Simulation summary

Crystal; Space group; Case; Functional; EA [eV]
Hg2CdZnS4; I-42m; (110) surface, ending in CdZnS2 over S, from the bulk band edges; r²SCAN; 5.1
Sr2NbN3; C2/c; (001) surface, ending in N over Sr, from the bulk band edges; r²SCAN; 1.7